Simulation summary

At the DD-RSH-CAM with spin-orbit coupling level, NaLiTe (P-62m, hexagonal) shows a calculated excess of the least direct gap over the band gap by DD-RSH-CAM of 0.02 eV.
At the DD-RSH-CAM level, lithium beryllium phosphate (I-4, tetragonal) shows a calculated excess of the least direct gap over the band gap by DD-RSH-CAM of 0.48 eV.
At the DD-RSH-CAM with spin-orbit coupling level, inverse spinel magnesium indium sulfide (Imma, orthorhombic) shows a calculated excess of the least direct gap over the band gap by DD-RSH-CAM of 0.00 eV.
According to DD-RSH-CAM with spin-orbit coupling, Al3PSe3 (Cm, monoclinic) has a calculated excess of the least direct gap over the band gap by DD-RSH-CAM of 0.14 eV.
According to DD-RSH-CAM with spin-orbit coupling, defect chalcopyrite HgGa2Te4 (I-4) has a calculated excess of the least direct gap over the band gap by DD-RSH-CAM of 0.00 eV.
At the DD-RSH-CAM with spin-orbit coupling level, Ag2TeCl6 (P-31m, trigonal) shows a calculated excess of the least direct gap over the band gap by DD-RSH-CAM of 0.18 eV.
According to DD-RSH-CAM with spin-orbit coupling, GaAlGe2Te2 (P2_1/m, monoclinic) has a calculated excess of the least direct gap over the band gap by DD-RSH-CAM of 0.00 eV.
According to DD-RSH-CAM with spin-orbit coupling, SrMgC4 (P4_2/nnm, tetragonal) has a calculated excess of the least direct gap over the band gap by DD-RSH-CAM of 0.17 eV.
According to DD-RSH-CAM with spin-orbit coupling, Hg3Te2I2 (I2_13, cubic) has a calculated excess of the least direct gap over the band gap by DD-RSH-CAM of 0.00 eV.
According to DD-RSH-CAM, potassium aluminum hydride (C2/c, monoclinic) has a calculated excess of the least direct gap over the band gap by DD-RSH-CAM of 0.24 eV.
At the DD-RSH-CAM with spin-orbit coupling level, CaSn2I6 (R-3m, rhombohedral) shows a calculated excess of the least direct gap over the band gap by DD-RSH-CAM of 0.00 eV.
According to DD-RSH-CAM with spin-orbit coupling, InSnBr3 (R3c) has a calculated excess of the least direct gap over the band gap by DD-RSH-CAM of 0.15 eV.
According to DD-RSH-CAM with spin-orbit coupling, Ba2LuNbO6 (I4/m, tetragonal) has a calculated excess of the least direct gap over the band gap by DD-RSH-CAM of 0.00 eV.
At the DD-RSH-CAM level, CaO2 (Immm) shows a calculated excess of the least direct gap over the band gap by DD-RSH-CAM of 0.57 eV.
At the DD-RSH-CAM with spin-orbit coupling level, CsAg3Se2 (C2/m) shows a calculated excess of the least direct gap over the band gap by DD-RSH-CAM of 0.00 eV.
According to DD-RSH-CAM with spin-orbit coupling, NaAgI2 (Cmmm) has a calculated excess of the least direct gap over the band gap by DD-RSH-CAM of 0.00 eV.
According to DD-RSH-CAM with spin-orbit coupling, InGa3N4 (Pmn2_1, orthorhombic) has a calculated excess of the least direct gap over the band gap by DD-RSH-CAM of 0.00 eV.
At the DD-RSH-CAM with spin-orbit coupling level, Cs2KAg3P2 (R-3m, rhombohedral) shows a calculated excess of the least direct gap over the band gap by DD-RSH-CAM of 0.16 eV.
According to DD-RSH-CAM, Li3Al2H8(BH4) (P2_1/c, monoclinic) has a calculated excess of the least direct gap over the band gap by DD-RSH-CAM of 0.02 eV.
At the DD-RSH-CAM with spin-orbit coupling level, bismuthinite (Bi2S3) (Pnma) shows a calculated excess of the least direct gap over the band gap by DD-RSH-CAM of 0.02 eV.
At the DD-RSH-CAM with spin-orbit coupling level, CsInSnCl6 (Pna2_1, orthorhombic) shows a calculated excess of the least direct gap over the band gap by DD-RSH-CAM of 0.00 eV.
At the DD-RSH-CAM with spin-orbit coupling level, α-lead monoxide (P4/nmm, tetragonal) shows a calculated excess of the least direct gap over the band gap by DD-RSH-CAM of 1.60 eV.
According to DD-RSH-CAM with spin-orbit coupling, lead(II) hydroxide (Fdd2, orthorhombic) has a calculated excess of the least direct gap over the band gap by DD-RSH-CAM of 0.01 eV.
At the DD-RSH-CAM level, hexagonal lithium tetrahydroborate (P6_3mc, hexagonal) shows a calculated excess of the least direct gap over the band gap by DD-RSH-CAM of 0.40 eV.
According to DD-RSH-CAM with spin-orbit coupling, Fr3Bi2Cl9 (R3m, rhombohedral) has a calculated excess of the least direct gap over the band gap by DD-RSH-CAM of 0.36 eV.
According to DD-RSH-CAM with spin-orbit coupling, LiLuS2 (R-3m, rhombohedral) has a calculated excess of the least direct gap over the band gap by DD-RSH-CAM of 1.26 eV.
At the DD-RSH-CAM with spin-orbit coupling level, RbAlSiS4 (I-4, tetragonal) shows a calculated excess of the least direct gap over the band gap by DD-RSH-CAM of 0.15 eV.
At the DD-RSH-CAM with spin-orbit coupling level, CsLiZnS2 (I-4m2, tetragonal) shows a calculated excess of the least direct gap over the band gap by DD-RSH-CAM of 0.00 eV.
At the DD-RSH-CAM with spin-orbit coupling level, TlPbBr2Cl (Cmcm, orthorhombic) shows a calculated excess of the least direct gap over the band gap by DD-RSH-CAM of 0.00 eV.
According to DD-RSH-CAM, CaCl2 (P-62m) has a calculated excess of the least direct gap over the band gap by DD-RSH-CAM of 0.06 eV.
According to DD-RSH-CAM, Na3Al(BO3)2 (P-3m1, trigonal) has a calculated excess of the least direct gap over the band gap by DD-RSH-CAM of 0.00 eV.
According to DD-RSH-CAM with spin-orbit coupling, Rb2SnSb2 (Ibam, orthorhombic) has a calculated excess of the least direct gap over the band gap by DD-RSH-CAM of 0.12 eV.